Simulation summary

compound  space group  theory  Debye characteristic temperature from elastic data [K]
Ta3Mn3Co3AlGa2  Imm2  r²SCAN  490.8
ReFeP  Pnma  PBEsol  527.8